Calculated properties

Within r²SCAN with HSE06 band edges, Mg on the Al site in topaz-type Al2GeO4F2 (remark: further charges may be stable) is found to have an unpaired electron count at charge 0 of 1 and an unpaired electron count at charge -1 of 0.00. Within r²SCAN with HSE06 band edges, F on the O site in tetragonal NbGaSr2O6 [#87] (8h position, fractional coordinates 0.22, 0.28, 0) (remark: further charges may be stable) is found to have an unpaired electron count at charge +1 of 0.00 and an unpaired electron count at charge 0 of 1. Within HSE06, a complex of C on the O site and S on the O site in alpha-quartz SiO2 (remark: C_O–S_O(-2) has rearranged away from the named sites) is found to have a pair binding energy (energy cost of separating the pair) for Fermi energy at the conduction band edge of 1.49 eV. Within HSE06, the monoclinic FeCs5O4(100) surface [#14] (Cs-terminated, with O and Cs beneath, from the bulk band edges) (remark: The ionisation energy lies outside the usual range, so it may be wrong) is found to have a conduction band minimum below the vacuum level of -1.1 eV. The (0001) surface of delta-Pd2Al3 [P-3m1] (ending in Al over Pd) was studied in r2SCAN, where its electron work function equals 4.4 eV. the orthorhombic Sc4GeTe3(110) surface [#65] (terminated by a half-occupied layer of Te, with 2 Sc beneath) was studied in r2SCAN, where its electron work function equals 4.5 eV. the cubic TaAg3Te4(100) surface [#215] (terminated by a half-occupied layer of Ag, with 2 Te beneath, from the bulk band edges) was studied in HSE06, where its conduction band minimum below the vacuum level equals 2.8 eV. Within r²SCAN with HSE06 band edges, interstitial La in La2O2Te [I4/mmm] (remark: further charges may be stable) is found to have an unpaired electron count at charge +3 of 0.00 and an unpaired electron count at charge +2 of 1. A dilute Y solute on Sn's site in alpha-SnO [P4/nmm] was studied in r²SCAN+rVV10, where its enthalpy of solution at saturation equals 2.29 eV, its volume change ΔV equals -4.9 Å³ per solute atom and its strongest impurity–vacancy binding energy (vacancy on a neighbouring site) equals 0.65 eV. Within HSE06, the orthorhombic In2Ca3P4(110) surface [#58] (P-terminated, with In, Ca and P beneath, from the bulk band edges) is found to have an E_vac − E_VBM of 4.7 eV. Within DD-RSH-CAM, Ge on the As site in skutterudite IrAs3 is found to have a (0/-1) acceptor level above the valence band of 0.00 eV and a (0/-1) acceptor level below the conduction band of 0.51 eV. Within r²SCAN with HSE06 band edges, Zr on the Pr site in triclinic MoPr2B2O9 [#2] (atomic position 2i: 0.34, 0.29, 0.95) (remark: further charges may be stable; 4f levels left out) is found to have a (+1/0) donor level above the valence band of 3.32 eV and a (+1/0) donor level below the conduction band of 1.42 eV. Within r²SCAN with HSE06 band edges, O vacancy in MgCd3O4 [Pmmm] (site 1e at 0 0.5 0) (remark: further charges may be stable) is found to have a (+2/+1) double donor level above the valence band of 1.27 eV, a (+2/+1) double donor level below the conduction band of 0.01 eV and a (+1/0) donor level below the conduction band of 0.00 eV. Within r²SCAN with HSE06 band edges, Mg on Cu's site in CuZn2InSe4 [I-42m] (in the growth that favours it most) is found to have a formation energy with the Fermi level at midgap of 0.10 eV. Interstitial H in delafossite RhAgO2 was studied in DD-RSH-CAM, where its (+1/-1) transition level above the valence band equals 1.86 eV and its (+1/-1) transition level below the conduction band equals 0.56 eV. A Zn antisite on the Cd site in orthorhombic ordered Cd0.5Zn0.5S [#33] (in the growth limit that most favours this defect) was studied in r²SCAN with HSE06 band edges, where its formation energy with the Fermi level at midgap equals 0.10 eV.